crystal & symmetry & case & functional & remark & energy of substitution [eV] \\
\hline
gamma-MoC & P-6m2, hexagonal & substitutional aluminum impurity at the molybdenum site (Al_Mo), 1 in 18 & r2SCAN+SOC & - & 2.84 \\
LaRu2AlO6 & Pmn21 & Y substituting for La, 1 in 4 & WC & doubtful: it includes the strain energy of another functional's geometry & -0.30 \\
Sb6S2Te7 & C2/m, monoclinic & substitutional phosphorus impurity at the tellurium site (P_Te) (site 2 of 4), 1 in 21 & BEEF-vdW & doubtful: it includes the strain energy of another functional's geometry & 0.94 \\
TaMoN & P4/nmm & Cr substituting for Mo, 1 in 8 & GGA-PBEsol & - & 0.10 \\
LaV2Si2C & P4/mmm, tetragonal & substitutional lead impurity at the silicon site (Pb_Si), 1 in 8 & r2SCAN+SOC & - & 1.69 \\
LaCrP2O8 & P-3, trigonal & substitutional germanium impurity at the phosphorus site (Ge_P), 1 in 6 & GGA-PBEsol & - & 3.88 \\
Cu2CdSiS4 & Pmn2_1, orthorhombic & substitutional chromium impurity at the cadmium site (Cr_Cd), 1 in 4 & r2SCAN+rVV10 & - & 0.43 \\
powellite (CaMoO4) & - & substitutional chromium impurity at the calcium site (Cr_Ca), 1 in 4 & TM & doubtful: it includes the strain energy of another functional's geometry & 5.42 \\
MoMnFeAl & P4mm, tetragonal & substitutional titanium impurity at the manganese site (Ti_Mn), 1 in 8 & r2SCAN+rVV10 & - & 0.79 \\
hexagonal ZrP & P63/mmc & Sb substituting for P (site 1 of 2), 1 in 16 & WC & doubtful: it includes the strain energy of another functional's geometry & 2.80 \\
Ta3Mo3CN3 & P4mm, tetragonal & substitutional tungsten impurity at the molybdenum site (W_Mo) (next to 2 N), 1 in 12 & TM & doubtful: it includes the strain energy of another functional's geometry & 0.30 \\
Rh2ZnSn4 & R-3m, rhombohedral & substitutional silver impurity at the zinc site (Ag_Zn), 1 in 4 & r²SCAN & - & 0.17 \\
Pt2NiAl3 & P-4m2, tetragonal & substitutional palladium impurity at the platinum site (Pd_Pt), 1 in 8 & HSE & doubtful: it includes the strain energy of another functional's geometry & 0.78 \\
pyrite-type SiN2 & - & substitutional zinc impurity at the silicon site (Zn_Si), 1 in 16 & r2SCAN+rVV10 & - & 5.63 \\
Mg3CdO4 & Cmmm & S substituting for O (next to 1 Cd and 5 Mg), 1 in 16 & DFT-LDA & doubtful: it includes the strain energy of another functional's geometry & 4.25 \\
ZrTiTa2N4 & Pmm2, orthorhombic & substitutional lead impurity at the titanium site (Pb_Ti), 1 in 4 & r2SCAN+SOC & - & 7.48 \\
SrCuBi & P-6m2, hexagonal & substitutional tellurium impurity at the bismuth site (Te_Bi), 1 in 8 & optB88-vdW & doubtful: it includes the strain energy of another functional's geometry & -0.78 \\
Mg5Rh2Pt & Pbam & Ni substituting for Pt, 1 in 4 & GGA-PBEsol & - & 1.55 \\
La3Rh9B2Sb & P-3m1, trigonal & substitutional chlorine impurity at the boron site (Cl_B), 1 in 4 & r²SCAN & - & 1.84 \\
In2Ga2AlN5 & Cm & As substituting for N (next to 2 Ga and 2 In), 1 in 25 & r2SCAN+D3(BJ) & - & 2.62 \\
ZrGe2N4 & R3m, rhombohedral & substitutional tin impurity at the germanium site (Sn_Ge) (3-fold site), 1 in 8 & GGA-PBEsol & - & 0.23 \\
LiLa2FeO6 & R-3, rhombohedral & substitutional molybdenum impurity at the iron site (Mo_Fe), 1 in 4 & r²SCAN & not the ground state; doubtful & -3.13 \\
CdZn6O7 & Imm2, orthorhombic & substitutional copper impurity at the zinc site (Cu_Zn) (site 3 of 3), 1 in 12 & HSE & doubtful: it includes the strain energy of another functional's geometry & 2.20 \\
LaCoO3 & R-3c & Y substituting for La, 1 in 8 & r²SCAN & - & 0.09 \\
alpha-As2Te3 & C2/m & Be substituting for As (6-fold site), 1 in 12 & HSE & doubtful: it includes the strain energy of another functional's geometry & 0.22 \\
SnGe3Si6 & I-4m2, tetragonal & substitutional gallium impurity at the silicon site (Ga_Si) (next to 2 Ge and 2 Si), 1 in 30 & SCAN+rVV10 & doubtful: it includes the strain energy of another functional's geometry & 0.26 \\
SnTe2 & P6_3mc, hexagonal & substitutional bismuth impurity at the tin site (Bi_Sn), 1 in 8 & optB86b-vdW & doubtful: it includes the strain energy of another functional's geometry & 0.10 \\
Sb2AsS2 & C2/m, monoclinic & substitutional iridium impurity at the antimony site (Ir_Sb) (5-fold site), 1 in 12 & BEEF-vdW & - & 0.85 \\
Sb2Te3 & Fdd2, orthorhombic & substitutional cadmium impurity at the antimony site (Cd_Sb), 1 in 12 & DFT-LDA & doubtful: it includes the strain energy of another functional's geometry & 0.13 \\
MoIr3 & P63/mmc & La substituting for Mo, 1 in 6 & PET-MAD-S 1.6 (machine-learned potential) & - & 1.20 \\
LaY3Ga4 & P4/mmm, tetragonal & substitutional aluminum impurity at the gallium site (Al_Ga), 1 in 16 & MS-PBEl & doubtful: it includes the strain energy of another functional's geometry & 0.49 \\
Sn5Ge2Si5 & Pm, monoclinic & substitutional lead impurity at the tin site (Pb_Sn) (next to 1 Ge and 3 Sn), 1 in 10 & r2SCAN+SOC & doubtful: it includes the strain energy of another functional's geometry & 0.49 \\